Calculations on orthorhombic HfTa2C (Amm2) with BEEF-vdW (remark: doubtful: it includes the strain energy of another functional's geometry) yield a configurational energy relative to the ordered Cmmm structure containing 67% unlike pairs of 135.7 meV atom⁻¹.